With r2SCAN+rVV10, we obtain for a 6-layer stack of BN in Ab Bc Ab Bc Ca Bc stacking (stacking sequence read from the bottom up, capital letters denote anions) (remark: not checked against measurements) a ⟨φ⟩_5 − ⟨φ⟩_4 (layer averages of the electrostatic potential at the atoms, numbered from the lowest layer) of 118.4 mV, an interlayer electron transfer from layer 4 up to layer 5 of -3.23 ×10¹² cm⁻², a ⟨φ⟩_6 − ⟨φ⟩_5 (layer averages of the electrostatic potential at the atoms, numbered from the lowest layer) of -139.3 mV and an interlayer electron transfer from layer 5 up to layer 6 of 3.30 ×10¹² cm⁻².
Calculations on a 6-layer stack of MoS2 in AbA BcB CaC AbA BcB AbA stacking (sites lettered from the bottom, anions in capitals) with r2SCAN+rVV10 (remark: not checked against measurements) yield a ⟨φ⟩_5 − ⟨φ⟩_4 (layer averages of the electrostatic potential at the atoms, numbered from the lowest layer) of -55.3 mV, an interlayer electron transfer from layer 4 up to layer 5 of 1.78 ×10¹² cm⁻², a ⟨φ⟩_6 − ⟨φ⟩_5 (layer averages of the electrostatic potential at the atoms, numbered from the lowest layer) of 45.4 mV and an interlayer electron transfer from layer 5 up to layer 6 of -1.68 ×10¹² cm⁻².